Within AMSET without the carriers' screening of phonons (r2SCAN's bands fitted to HSE06's, with spin-orbit coupling), MgTe (space group Fm-3m) (temperature: 900, bands: hse06, carriers: electrons, doping: 19) is found to have an AMSET electron drift mobility at T = 900 K of 29 cm²/(V s), an AMSET electron mobility along the second-best axis at 900 K of 29 cm²/(V s), a ratio of POP to total scattering rate for electrons in the pristine crystal at T = 900 K of 98 %, a Fröhlich scattering rate for electrons in the pristine material at 900 K of 248.5 per ps, an electron drift mobility μ computed using AMSET at a carrier density of 10¹⁹ cm⁻³ and 900 K of 28 cm²/(V s) and an n-type electrical conductivity from AMSET at a carrier density of 10¹⁹ cm⁻³ and T = 900 K of 44 S/cm.